DFT results

r2SCAN predicts that θ-TaN has a min. optical phonon freq. at Γ (imag. as negative) of 530.5 1/cm.
PBE predicts that wurtzite InN (-1.5% biaxial strain in the (11-20) plane) has a min. optical phonon freq. at Γ (imag. as negative) of 81.65 1/cm.
SevenNet-l3i5 (machine-learned potential) predicts that LaInGa2S6 (lanthanum indium gallium sulfide) [P4/mmm] (remark: doubtful: it relaxed to a cell whose proportions differ from the given one's by over 8%) has a min. optical phonon freq. at Γ (imag. as negative) of -101.5 1/cm.
vdW-DF2 gives trigonal Te [P3221] (remark: doubtful: it relaxed to a cell whose proportions differ from the given one's by over 8%) a min. optical phonon freq. at Γ (imag. as negative) of 82.51 1/cm.
PBE gives TiSi (titanium silicide) [Cmmm] (-3.6% uniaxial strain along [001]) a min. optical phonon freq. at Γ (imag. as negative) of 138.1 1/cm.
SevenNet-l3i5 (machine-learned potential) predicts that ScBi2GaO6 [R3] has a min. optical phonon freq. at Γ (imag. as negative) of 78.88 1/cm.
PBE+D3(BJ) gives MoSSe [P-3m1] (-1.5% biaxial strain in the (0001) plane) a min. optical phonon freq. at Γ (imag. as negative) of 33.94 1/cm.
PET-OMat-S (machine-learned potential) gives Nb2CSi [Pmmn] a min. optical phonon freq. at Γ (imag. as negative) of -161.7 1/cm.
PBE gives wurtzite ZnS (-3.6% biaxial strain in the (11-20) plane, other dimensions held) a min. optical phonon freq. at Γ (imag. as negative) of 59.86 1/cm, an ε_∞ (isotropic average) of 5.839 and a n_avg (long-wavelength limit, mean over directions) of 2.417. As measured, unstrained ZnS (phase not stated) has an electronic permittivity of 5.2 and a refractive index of 2.356 (Ag-activated).
PBEsol predicts that cubic CaZrO3 has a min. optical phonon freq. at Γ (imag. as negative) of -179.3 1/cm.
SevenNet-l3i5 (machine-learned potential) predicts that CaF2-type CoSi2 (-1% biaxial strain in the (111) plane) has a min. optical phonon freq. at Γ (imag. as negative) of 288.9 1/cm.
CHGNet 0.3.0 (machine-learned potential) gives cubic Li3Bi [Fm-3m] (+2.4% biaxial strain in the (001) plane) a min. optical phonon freq. at Γ (imag. as negative) of 58.49 1/cm.
MACE-MPA-0+D3(BJ) (machine-learned potential) predicts that Hg4BeTe5 (mercury beryllium telluride) [Imm2] has a min. optical phonon freq. at Γ (imag. as negative) of 13.75 1/cm.
PBEsol predicts that AlGa2N3 (aluminum gallium nitride) [Imm2] (+1.5% biaxial strain in the (001) plane, other dimensions held) has a min. optical phonon freq. at Γ (imag. as negative) of 174.8 1/cm, an ε_∞ (isotropic average) of 5.569 and a n_avg (long-wavelength limit, mean over directions) of 2.360.
MACE-MPA-0 (machine-learned potential) gives PtIrSi (platinum iridium silicide) [Pm] a min. optical phonon freq. at Γ (imag. as negative) of 34.37 1/cm.
PBEsol gives A-La2O3 (+3% uniaxial strain along [11-20], other dimensions held) a min. optical phonon freq. at Γ (imag. as negative) of 99.70 1/cm.
MACE-MPA-0 (machine-learned potential) predicts that the Mn-Ru-Pt-Ni compound MnRuPtNi9 [P4mm] has a min. optical phonon freq. at Γ (imag. as negative) of 86.35 1/cm.
PBEsol predicts that the Ru-Ni-Al compound Ru2NiAl [Fm-3m] (at 6 GPa) has a min. optical phonon freq. at Γ (imag. as negative) of 159.3 1/cm.
PET-MAD-S 1.6 (machine-learned potential) gives a nanosheet of SnSSe (+0.8% biaxial strain in its plane) a min. optical phonon freq. at Γ (imag. as negative) of 132.7 1/cm.
WC predicts that a sheet of B2PN (+3% biaxial strain in its plane) has a min. optical phonon freq. at Γ (imag. as negative) of 159.7 1/cm.
PBE predicts that CsK3Cl4 (cesium potassium chloride) [Pm-3m] (+1.6% biaxial strain in the (001) plane) has a min. optical phonon freq. at Γ (imag. as negative) of 34.42 1/cm.
r2SCAN+rVV10 gives BaO2 (barium oxide) [I4/mmm] (on the lattice of SrO2) a min. optical phonon freq. at Γ (imag. as negative) of 258.0 1/cm.
MACE-MPA-0 (machine-learned potential) gives Ba2TiPbO6 (barium titanium lead oxide) [Fm-3m] a min. optical phonon freq. at Γ (imag. as negative) of 47.33 1/cm.
PET-MAD-S 1.6 (machine-learned potential) predicts that Si5C3Ge2 [I-4m2] has a min. optical phonon freq. at Γ (imag. as negative) of 100.9 1/cm.
CHGNet 0.3.0 (machine-learned potential) gives C15 LuCo2 a min. optical phonon freq. at Γ (imag. as negative) of 62.00 1/cm.
r2SCAN gives SnHfSi2O8 [Cmmm] (on the lattice of SnGeSi2O8) a min. optical phonon freq. at Γ (imag. as negative) of -29.67 1/cm.
PET-OMat-S (machine-learned potential) predicts that Cd4Mn2S3Se3 [P3m1] has a min. optical phonon freq. at Γ (imag. as negative) of 22.96 1/cm.
PBE predicts that CdZnTe2 (cadmium zinc telluride) [P3m1] (+1.5% biaxial strain in the (0001) plane, other dimensions held) has a min. optical phonon freq. at Γ (imag. as negative) of 35.51 1/cm.
PET-OMat-S (machine-learned potential) gives MgCuPI [P4/mmm] a min. optical phonon freq. at Γ (imag. as negative) of -111.5 1/cm.
PET-MAD-S 1.6 (machine-learned potential) predicts that TlAlAs2 (thallium aluminum arsenide) [P4/mmm] has a min. optical phonon freq. at Γ (imag. as negative) of 32.57 1/cm.
revPBE gives GaAlNAs [P3m1] (+2% biaxial strain in the (0001) plane) a min. optical phonon freq. at Γ (imag. as negative) of 81.31 1/cm.
LDA predicts that wurtzite SiGe (+2.4% biaxial strain in the (0001) plane) has a min. optical phonon freq. at Γ (imag. as negative) of 69.79 1/cm.